Simulation summary

Within DFT (r2SCAN), an O atom (bonded to 1 In, 2 Ga and 1 Zn; to 2 Ga and 1 Zn without the defect; 3.36 Å from the defect) at an O vacancy holding two H (charge 0; as two H on metals; the missing O was bonded to 2 In and 2 Zn; nearest metals Zn at 1.8 Å, Zn at 2.0 Å, In at 2.2 Å, Ga at 3.4 Å and Ga at 3.5 Å) in a-InGaZnO4 model prepared by cooling at 270 K/ps (remark: not checked against measurements; a learned potential made the glass; includes a lasting rearrangement of the glass; with the core hole its sign may differ) is found to have an initial-state chemical shift of the O 1s binding energy from its mean in the defect-free film of 0.58 eV and an O 1s BE shift (initial state only, same atom, defective minus pristine) of 0.50 eV.